Formula	Symmetry	Case	Functional	Remark	Energy of formation [eV]
CrHfCN	No. 156	neutral Hf antisite on the Cr site (site 1 of 3), 48-site supercell, all Δμ = 0 relative to the elemental phases	DFT-PBEsol	-	-2.3
La2Pd3AgP4	No. 115	neutral Pd vacancy (4-fold site), 40-site supercell, all Δμ = 0 relative to the elemental phases	optB88-vdW	doubtful: it includes the strain energy of another functional's geometry	1.1